Computed values

* LHO pyrochlore: the Bethe-Salpeter equation for an X-ray absorption spectrum (on r2SCAN's bands) (remark: at one of O's 2 sites) cross-section at the first peak of the O K edge by the Bethe-Salpeter equation 1.97 Mb
* orthorhombic potassium aurate(III) (space group Pmmm, orthorhombic): the Bethe-Salpeter equation for an X-ray absorption spectrum (on r2SCAN's bands) cross-section at the first peak of the O K edge by the Bethe-Salpeter equation 3.32 Mb